We ran r²SCAN on an unrelaxed geometry taken from a crystal on gaseous Mn(hmds)2(thf)2 (from the crystal with space group P21/c, 4 formula units per primitive cell) and found that its energy gap E(S = 3/2) − E(S = 5/2) is 178 kJ mol⁻¹ and its energy gap E(S = 1/2) − E(S = 5/2) is 237 kJ mol⁻¹.
We ran RPBE on a lone Zr ad-atom on Pd(100) (remark: the same calculation in r2SCAN+rVV10 missed its lab check on barriers; the program warned about an electronic state; the slab's magnetism may be an artefact) and found that its activation energy for adatom hopping along the easiest direction is 1.192 eV and its activation barrier for atomic exchange between the adatom and the surface layer is 0.376 eV.
When a surface Hf atom (bonded to 6 O and H; 1.7 Å below the adsorbate-free surface's top heavy atom) beside intact adsorbed Hf(NEt2)4 on hydroxylated m-HfO2(-111) with terminal and bridging OH coverages of 2.3 and 2.3 nm⁻² (coverage 0.57 per nm²) is calculated with PBEsol ΔSCF on r²SCAN+rVV10 geometries (remark: its lab check passed, but had no case like this; its calibration, in a metal, may not carry over; at best metastable, as a reacted form is lower; less sure, as electrons probably drifted into a level that the hole pulls down; less sure for a transition metal in a compound), the Hf 4f7/2 core-level binding energy (CLBE, from the surface's pre-adsorption vacuum level, aligned to one measured peak) is 20.99 eV.
We ran r²SCAN molecular dynamics on the recoil ejection of H2O from the surface of rearranged form of amorphous SiO2 with free OH, then modified (added HCl: 2.8 per nm²) (kick along the outward normal to the group H2O as a whole, which has no covalent bonds to the surface and whose O lies 0.83 Å below the highest atom, 1.45 nm² cell at 0 K, one trajectory after a recoil of 1.018 eV) (remark: may be off, as the trajectory didn't conserve energy well; a learned potential made the glass) and found that its increase in potential energy at t = 133.3 fs is 0.66 eV and its increase in potential energy at t = 158.8 fs is 0.73 eV.
When acid hydrolysis of the Si–O bond in the SiO2 cluster model Si(OSiH3)(OH)2-OSiH3 by aqueous H3O⁺ (2 further explicit waters, etchant at 1 mol/L, associative path) is calculated with ωB97M-V/C-PCM//B3LYP-D4 (remark: this method missed its lab check; the change with temperature is unreliable; probably too high, as the hydronium must stay beside the bond), the log10(k_Eyring/s⁻¹) per bond at 80 °C with 1 mol/L etchant is -0.7 and the log10(k_Eyring/s⁻¹) per bond at 160 °C with 1 mol/L etchant is 0.1.
We ran DFT (PBEsol) on polar orthorhombic (Pca21) HfO2 with Y on 12.5% of the cation sites and W on 6.25% of the cation sites (stress-free, one quasi-random Hf26Y4W2O64 cell, uniform polarization reversal through the tetragonal structure) (remark: not checked against measurements) and found that its total energy change on polarization reversal with the dopant configuration frozen is -0.6 meV per formula unit and its c-axis spontaneous polarization, half the polarization change on switching is 49.9 μC cm⁻².
We ran r²SCAN+rVV10 with PBEsol's Born charges and ε∞ on perovskite SrTiO3 with 4 Ba for Sr in 8 formula units (one quasi-random cell, (111) film at -2% biaxial strain, space group Cc, pseudocubic axes a ≤ b ≤ c, single domain at 0 K and fixed strain) (remark: this method missed its lab check; functionals disagree over twofold along one direction; functionals disagree on whether it's polar; for one orientation of the dopants; the cell is polar, so this may be a frozen ferroelectric's response; omits the quantum motion that keeps real SrTiO3 non-polar) and found that its directionally averaged static relative permittivity εr is 153, its out-of-plane static κ is 147, its static εr (E ∥ a) is 150, its static permittivity εb is 150 and its static permittivity εc is 158.
When AlN(10-10) with one NH2 on each top Al and one H on each top N, with adsorbed CO (coverage 1.08 per nm², intact) is calculated with r²SCAN+rVV10, the E_def,surf is 0.01 eV, the E_def(adsorbate) is 0.00 eV, the adsorbate-slab interaction energy, excluding deformation energies is -0.18 eV, the nonlocal correlation contribution to the adsorption energy (dispersion) is -0.10 eV, the change in vibrational zero-point energy (ZPE) due to adsorption is 0.02 eV and the harmonic wavenumber of the highest-frequency adsorbate mode is 2174 cm^-1.
We ran LDA + Kubo-Greenwood on PBEsol geometries on C atoms dispersed at random in the lattice interstices of cubic Co1 Si1 (space group P2_13, #198) (12.0 per 100 lattice sites, begun with parallel moments, atoms at rest, averaged over directions, two spin channels in parallel) (remark: not checked against measurements; spin mixing could raise it; unreliable and perhaps mostly an artifact, as the method gives even the perfect crystal a sizable resistivity; the host has few or slow carriers, so it may be off severalfold; the interstitials may not be on their most stable site; another site could change it twofold or more; the lattice partly rebuilt itself on relaxing; a cell changed shape, which a film might not allow; not fully relaxed) and found that its residual resistivity ρ0 is 312 micro-ohm cm and its concentration-normalised residual resistivity of the defects is 26 μΩ cm per % of sites.
We ran RPBE ΔSCF on r²SCAN+rVV10 geometries on an O atom (bonded to C; one of 2 alike) of intact adsorbed CoCp(CO)2 on Ir(111) surface with a 1/4 ML (2×2) oxygen overlayer in fcc hollow sites (coverage 0.98 per nm²) (remark: not checked against measurements; at best metastable, as a reacted form is lower; a bond of the surface opens) and found that its EB(O 1s) plus adsorbate-free surface work function, minus EB of O bonded to C in gaseous CoCp(CO)2 is -2.27 eV.
When the reaction Al(CH3)2(Cp)* → Al(CH3)(Cp)* + CH3* on Al/Ru-terminated RuAl(110) is calculated with rev-vdW-DF2 (remark: this method missed its lab check; no saddle was found on the path), the E_max of the proposed path vs. gas-phase reactant is -3.03 eV.
When cubic Ru (space group Fm-3m, #225) (in shear on (111) along [11-2], other stresses relaxed) is calculated with DFT (PBEsol), the shear stress (true) at 1.4% applied shear strain is 2.15 GPa, the shear stress (true) at 3.5% applied shear strain is 5.33 GPa and the shear stress (true) at 7% applied shear strain is 10.8 GPa.
When an In atom (bonded to 6 O at 2.17 to 2.45 Å) in In-Zn-O in the amorphous phase (In:Zn at. ratio 1:1) (defect-free, quenched sample 5) is calculated with HSE06 on r²SCAN geometries (remark: such values missed their lab check, which had only other elements; a learned potential made the glass), the nuclear quadrupole interaction constant C_Q(¹¹⁵In) is -127 MHz.
When iron impurity diffusion along the Σ7 [-111](321) STGB of FCC aluminum is calculated with r2SCAN meta-GGA (remark: this method missed its lab check), the activation enthalpy of diffusion in the [-111] direction, including any defect formation enthalpy is 1.58 eV and the activation enthalpy of diffusion in the [1-45] direction, including any defect formation enthalpy is 1.58 eV.
When a surface Si atom (bonded to 4 Si, and to Ni of the adsorbate; 1.1 Å below the adsorbate-free surface's top heavy atom) beside the adsorbed product of the step Si-H* + Ni(acac)2 → Si-Ni(acac)* + Hacac on Si(100)-(2×1), with one H on each dimer atom (coverage 0.85 per nm²) is calculated with r²SCAN on r²SCAN+rVV10 geometries (remark: the product may have lower forms), the ground-state q_Bader(Si) is -0.06 e and the q_Bader(Si) with the core hole (hole charge included) is -1.33 e.
We ran optB88-vdW//rev-vdW-DF2 on the reaction HCOOH* + Br* → HCOO* + HBr* on W(110) (remark: not checked against measurements) and found that its energy change of the surface reaction, each species adsorbed on its own is 1.38 eV.
When SiHI3* dissociation to SiI3* + H* on the CoSi2(110) surface exposing both Co and Si is calculated with harmonic transition-state theory on RPBE//rev-vdW-DF2 (remark: it probably has a faster way to split; the saddle is mainly another motion than the bond's breaking; the reactant is unbound in this method, so this means little), the log10 k_fwd (s⁻¹) at 200 °C is 13.0, the log10 k_fwd (s⁻¹) at 300 °C is 13.1 and the log10 k_fwd (s⁻¹) at 400 °C is 13.1.
We ran harmonic transition-state theory on optB88-vdW//rev-vdW-DF2 on the reaction Mo(PhEt)2* → Mo(PhEt)* + PhEt* on Mo(110) precovered with 1.1 PhEt per nm² (1.75 nm² cell, PhEt: ethylbenzene) (remark: the same calculation in rev-vdW-DF2 missed its lab check on clean surfaces' barriers; any barrier to entering the layer is left out; only an estimate, as no saddle converged; may be too fast, as any rise to the separated fragments isn't counted) and found that its decadic logarithm of the reactive sticking coefficient at 300 °C in the absence of blocking by the layer is 0.0.
We ran r²SCAN+rVV10 on rev-vdW-DF2 geometries on an ordered monolayer of the phosphonic acid C11H25O4P (R-PO(OH)2 → RPO3H* + H*, R = 11-hydroxyundecyl, H* on a surface anion) on clean wz-ZnO(10-10) surface (remark: not checked against measurements; a small difference, which magnifies errors; at one density or more, protons moved, so the layer isn't quite the equation's product) and found that its grafting energy per additional molecule between grafting densities of 2.39 and 2.98 nm⁻² (negative = favourable) is -4.1 eV.
We ran PBEsol on HSE06 geometries on a nearest-neighbor O_N–Fe_Ga pair in Ga1 N1 (charge +1, spin 5/2, about Cs symmetry, nucleus: O with 3 Ga at 2.02 to 2.04 Å and 1 Fe at 2.03 Å, part of the defect, 2.03 Å from the atom with the most spin) and found that its a_iso(¹⁷O) is -9.64 MHz, its A_dip(¹⁷O) (A∥ = A_iso + 2A_dip) is -2.16 MHz, its ¹⁷O quadrupole coupling constant is 1.11 MHz and its Voronoi spin population of the atom is 0.130 electrons.
When the etch step HF(g) → F (on 1 In) + H (on 1 O) (HF splitting its H-F bond, starting over In and O) on bixbyite-structure In2O3(111) fluorinated to 10.1 F per nm² (1.78 nm² cell) is calculated with RPBE//r²SCAN+rVV10 (remark: not checked against measurements; the surface has many forms, and lower ones may exist), the E_ads before reaction (negative = bound) is -0.59 eV and the energy of reaction, separated reactants to product is 0.05 eV.
We ran r²SCAN+rVV10 on the etch step (*C)3Si• + ClF3(g) → (*C)3SiF + ClF2(g) (the dangling bond taking F from ClF3) on H-terminated 4H-SiC(0001) (one H per surface Si atom) (0.98 nm² cell) (remark: not checked against measurements; a state is metallic, and so sensitive to the k-mesh; a structure isn't fully relaxed; on the hexagonally stacked one of this polytype's two terraces) and found that its desorption energy of the gas-phase product is 0.30 eV.
We ran HSE06 on r²SCAN geometries on the Fd-3m silicon host with manganese impurities at 3.12% occupancy of the Si site (1.5×10²¹ cm⁻³) (periodic array of neutral dopants, at the undoped r2SCAN lattice, no spin-orbit coupling) (remark: not checked against measurements; unreliable, as the coarse k-mesh may polarize the carriers falsely; its carriers are neither clearly free nor bound) and found that its total magnetization per dopant atom is 3 μB, its magnetisation projected onto the Mn atom is 3.86 μB and its magnetic moment on the nearest neighbors of Mn is -0.44 μB.
When gaseous CuCl(C2Me2) (name: (2-butyne)chlorocopper) is calculated with binary-encounter-Bethe (BEB) theory on G0W0 levels//ωB97X-D3(BJ) (remark: not checked against measurements), the total electron ionization cross section at 10 eV is 0.153 Å², the total electron ionization cross section at 12 eV is 0.861 Å², the total electron ionization cross section at 15 eV is 2.24 Å², the total electron ionization cross section at 20 eV is 5.10 Å², the total electron ionization cross section at 30 eV is 9.80 Å² and the total electron ionization cross section at 50 eV is 14.3 Å².